MoP (space group P-6m2), freestanding (11-20) thin film (t = 0.65 nm), 4 layers of atoms, upper face decorated with ordered hydrogen adatoms at an areal density of 5.6 nm⁻²
functional: RPBE on rescaled r2SCAN geometries
remark: functionals differ widely on its moments
DOS at E_F per conductor atom: 0.641 states/(eV atom)

TiSi2 (space group Fddd), freestanding (010) thin film (t = 0.62 nm), 9-atomic-layer slab, a shortest and c longest, Si termination on both sides, each cut 0.72 Å above the next Ti plane, ordered H overlayer adsorbed on the top side at a coverage of 4.9 atoms nm⁻²
functional: PBEsol on rescaled r2SCAN geometries
DOS at E_F per conductor atom: 0.412 states/(eV atom)

Co (space group P63/mmc), free-standing 1.52 nm diameter [2-1-10] nanowire, 43 atoms per repeat
functional: r2SCAN on rescaled PBEsol geometries
remark: a lower magnetic state may have been missed
electronic density of states at the Fermi energy, N(E_F): 0.854 states/(eV atom)

Al3Ru2 (space group I4/mmm), freestanding (001) thin film (t = 2.86 nm), slab of 20 atomic layers cleaved to leave Al 1.26 Å above the underlying Ru plane on each face
functional: PBEsol + non-self-consistent spin-orbit coupling on rescaled r2SCAN geometries
electronic density of states at the Fermi energy, N(E_F): 0.232 states/(eV atom)

Ta (space group Im-3m), randomly placed Cu atoms on Ta sites, 12.0 per 100 lattice sites
functional: LDA on PBEsol geometries
electronic density of states at the Fermi energy, N(E_F): 1.0 states/(eV atom)

Ag (space group Fm-3m), freestanding (111) thin film (t = 1.19 nm), 5 layers of atoms, upper face decorated with ordered chlorine adatoms at an areal density of 6.9 nm⁻²
functional: RPBE on rescaled r2SCAN geometries
DOS at E_F per conductor atom: 0.403 states/(eV atom)

ScAl3 (space group Pm-3m), random substitution of aluminum by germanium, 12.0 defects per 100 lattice sites, i.e. 16% of the Al sublattice
functional: LDA on PBEsol geometries
electronic density of states at the Fermi energy, N(E_F): 0.37 states/(eV atom)

HfN (space group Fm-3m), random substitution of hafnium by molybdenum, 12.0 defects per 100 lattice sites, i.e. 24% of the Hf sublattice
functional: LDA on PBEsol geometries
electronic density of states at the Fermi energy, N(E_F): 0.24 states/(eV atom)